{"formula": "NbTiAlO6", "sg": "Cc", "case": "Ge_Al defect, sublattice concentration 1/4", "xc": "BEEF-vdW", "remark": "doubtful: it includes the strain energy of another functional's geometry", "substitutional energy [eV]": 4.44}